Within r2SCAN molecular dynamics, a lattice In atom given an initial recoil energy in ordered In0.5Ga0.5As (ZB with CuAu ordering, 4 As nearest neighbours, 144-atom cell, 0 K, PKA direction ~3° off [111], 2° off the nearest-neighbour bond, straight-line miss distance 0.1 Å at the As atom 2.6 Å ahead, single run at 10.9 eV) is found to have a time of maximum potential energy of 242.1 fs, a distance of the primary knock-on atom (PKA) from its initial position when the potential energy is highest of 1.66 angstrom, a shortest As-As interatomic distance in the supercell during the trajectory of 2.29 angstrom, a minimum As–Ga distance reached in the cell of 2.33 angstrom, a minimum As–In distance reached in the cell of 1.92 angstrom and a shortest Ga-Ga interatomic distance in the supercell during the trajectory of 3.63 angstrom.